| formula | functional | mean hole mass by G0W0 [mₑ] | experiment |
|---|---|---|---|
| wurtzite GaSb | G0W0@r²SCAN, with spin-orbit coupling where it matters, averaged at 300 K, over all directions | 0.22 | GaSb (F-43m): hole mass 0.06 m_e (smallest effective mass) |